Calculated properties

- ErAs [Fm-3m]: TPSS (remark: not the ground state) net spin moment 1.4 μB per atom
- monoclinic nickel gallium sulfide [No. 12], uniaxial strain ε = +1% along [010]: rev-vdW-DF2 net spin moment 0.0 μB per atom